DFT results

When TaNb3S8 (P2/m, #10) (-2% biaxial strain in the (001) plane) is calculated with GFN1-xTB (tight binding), the density of states within about 0.4 eV of the Fermi level is 0.835 states/eV per atom.
When Fe9CoPd2 (P4/mmm, #123) is calculated with AM05, the density of states within about 0.4 eV of the Fermi level is 0.845 states/eV per atom, the spin polarisation near the Fermi level is -51.57 % and the largest spin moment on one atom is 2.811 μB.
When Al3S4 (Fd-3m, #227) is calculated with PBE, the density of states within about 0.4 eV of the Fermi level is 0.236 states/eV per atom.
We ran SCAN on Ag3AsO4 (P-43n, #218) (on the lattice of Ag3PO4) and found that its density of states within about 0.4 eV of the Fermi level is 0.262 states/eV per atom.
We ran r²SCAN on Co9S8 (Fm-3m, #225) (-3% uniaxial strain along [001]) and found that its density of states within about 0.4 eV of the Fermi level is 0.408 states/eV per atom, its energy relative to the unstrained cell is 8.735 meV/atom and its uniaxial stress, positive in tension is -6.965 GPa.
When Au6AsPO8 (P23, #195) (on the lattice of Ag6AsPO8) is calculated with LDA (remark: doubtful), the density of states within about 0.4 eV of the Fermi level is 0.313 states/eV per atom.
We ran r²SCAN on HfTi3Si8 (Amm2) (+2.25% shear strain between [100] and [010]) and found that its density of states within about 0.4 eV of the Fermi level is 0.260 states/eV per atom, its energy relative to the unstrained cell is 3.233 meV/atom and its shear stress is 3.108 GPa.
When Sc5YN6 (C2/m, #12) (+2% uniaxial strain along [100]) is calculated with PBEsol, the density of states within about 0.4 eV of the Fermi level is 0.042 states/eV per atom, the energy relative to the unstrained cell is 4.903 meV/atom and the uniaxial stress, positive in tension is 6.510 GPa.
We ran r2SCAN+rVV10 on Mo3ReTe8 (Pmm2) and found that its density of states within about 0.4 eV of the Fermi level is 0.219 states/eV per atom.
We ran TPSS on Mg14AgSb (P-6m2) (+1% uniaxial strain along [0001]) and found that its density of states within about 0.4 eV of the Fermi level is 0.382 states/eV per atom.
We ran PBE on Ti2CdSi (Pmmm, #47) and found that its density of states within about 0.4 eV of the Fermi level is 0.857 states/eV per atom.
When Al3B5N4As4 (Cm, #8) (on the lattice of Al3B5N4P4) is calculated with optB88-vdW (remark: doubtful: the average over energy may be far from the value at the Fermi level itself, and can even change the other way), the density of states within about 0.4 eV of the Fermi level is 0.171 states/eV per atom.
We ran WC on Cu7AuIn4 (P2/m, #10) (on the lattice of Ni7AuIn4) and found that its density of states within about 0.4 eV of the Fermi level is 0.220 states/eV per atom.
When Li2Pt7Pd7 (Cm) (-1.6% biaxial strain in the (010) plane) is calculated with PBE, the density of states within about 0.4 eV of the Fermi level is 1.058 states/eV per atom, the energy relative to the unstrained cell is 7.795 meV/atom and the mean in-plane stress, positive in tension is -4.885 GPa.
When Ta3WMo4N4 (P4mm, #99) (+0.75% biaxial strain in the (001) plane) is calculated with r²SCAN, the density of states within about 0.4 eV of the Fermi level is 0.303 states/eV per atom.
When In2SbBi (P4mm) (+2.25% biaxial strain in the (001) plane) is calculated with PBE+D3 (remark: doubtful), the density of states within about 0.4 eV of the Fermi level is 0.354 states/eV per atom.
When Zr2Fe3Ge (P63/mmc, #194) (spins alternating (0001) planes) is calculated with r²SCAN, the density of states within about 0.4 eV of the Fermi level is 0.674 states/eV per atom and the largest spin moment on one atom is 2.340 μB.
We ran LDA on thiospinel FeIn2S4 (no spin) and found that its density of states within about 0.4 eV of the Fermi level is 0.887 states/eV per atom.
When Re3P (I-42m, #121) is calculated with LDA, the density of states within about 0.4 eV of the Fermi level is 0.609 states/eV per atom.
We ran PBEsol on Ti5Ge3 (P63/mcm, #193) (+2% biaxial strain in the (0001) plane) and found that its density of states within about 0.4 eV of the Fermi level is 0.733 states/eV per atom, its energy relative to the unstrained cell is 12.27 meV/atom and its mean in-plane stress, positive in tension is 6.858 GPa.
When W3Mo5N8 (Cm) (+3% biaxial strain in the (001) plane) is calculated with vdW-DF-cx, the density of states within about 0.4 eV of the Fermi level is 0.366 states/eV per atom.
When Ag5Cu2Al5 (P3m1) is calculated with optB88-vdW (remark: doubtful), the density of states within about 0.4 eV of the Fermi level is 0.349 states/eV per atom.
We ran PBE on HfZrNb2O8 (Pmm2, #25) (+2.25% biaxial strain in the (001) plane, other dimensions held) (remark: doubtful: the average over energy may be far from the value at the Fermi level itself, and can even change the other way) and found that its density of states within about 0.4 eV of the Fermi level is 0.502 states/eV per atom.
We ran PBEsol on Nb3Mo3Co7 (R3m, #160) (+1% uniaxial strain along [0001]) and found that its density of states within about 0.4 eV of the Fermi level is 1.175 states/eV per atom.